DFT results

## SiC (silicon carbide) in #216, vacancy-mediated nitrogen diffusion on the silicon sublattice, 3C, 1+ charge state, unpaired electrons: 2
HSE06 results
remark: In r2SCAN a form with the empty site further from the guest, or the host further rearranged, lies up to 0.4 eV below the lowest compact form; In r2SCAN the search met a form with two or more host atoms on other elements' sites, 6.0 eV under the path's top; The r2SCAN search in 128 sites also met a path whose top is at only about 4.5 eV
migration barrier (in all three dimensions): 5.62 eV
top of the highest hop in which the guest moves: 5.42 eV

## Ca2RhNbO6 in P21/c, (010) surface, ending in 2 O over Ca
r2SCAN results
outer atoms move out from slab middle (O): -0.19 Å

## Sr2CaO3 (10-11) surface in #164, a half-occupied layer of Sr termination above O and Sr, from the bulk band edges
r2SCAN results
ionization energy: 3.45 eV

## Zn3TeSe2 in #9, native selenium interstitial
r²SCAN+rVV10 with HSE06 band edges results
unpaired electrons (charge +2): 0.00
unpaired electrons (charge +1): 1
unpaired electrons (charge 0): 0.00
unpaired electrons (charge -2): 0.00

## Gd(SO4)(OH) in P21/c, (001) surface, ending in O over H, 2 O and S
r2SCAN results
outer atoms move out from slab middle (O): -0.05 Å

## sulvanite-type copper vanadium selenide, fluorine-for-selenium substitution
r²SCAN with HSE06 band edges results
transition level above valence band (+1/0): 0.62 eV
transition level below conduction band (+1/0): 1.11 eV
transition level above valence band (0/-1): 1.26 eV
transition level below conduction band (0/-1): 0.48 eV

## LuCoC2 (111) surface in #38, C termination above C and Lu and, on the other side, Co termination above Lu
r2SCAN results
mean surface energy: 1.80 J/m²
mean tensile surface stress averaged over directions: 0.5 N/m

## YMgPd (10-10) surface in #189, Y termination above Pd
r2SCAN results
work function: 3.14 eV

## wurtz-stannite Ag2CdGeS4, nitrogen-for-sulfur substitution, crystallographic site 2a located at 0, 0.38, 0.87
r²SCAN with HSE06 band edges results
transition level above valence band (0/-1): 0.80 eV
transition level below conduction band (0/-1): 0.95 eV

## La3SnO2 (001) surface in #139, a half-occupied layer of La termination above O
r2SCAN results
tensile surface stress averaged over directions: 1.2 N/m

## NaErO2 in #15, chlorine-for-oxygen substitution, 8f position, fractional coordinates 0.21, 0.44, 0.21, synthesis conditions most favouring the defect
r²SCAN with HSE06 band edges results
remark: further charges may be stable
formation energy with Fermi level at valence band top (charge +1): -1.68 eV
formation energy with Fermi level at valence band top (charge 0): 3.57 eV
formation energy with Fermi level at valence band top (charge -1): 10.06 eV
formation energy with Fermi level at valence band top (charge -2): 16.31 eV

## ordered WSe0.5S1.5 in #6, fluorine-for-selenium substitution
r²SCAN+rVV10 with HSE06 band edges results
transition level above valence band (+1/0): 0.78 eV
transition level below conduction band (+1/0): 0.76 eV
transition level above valence band (0/-1): 1.24 eV
transition level below conduction band (0/-1): 0.30 eV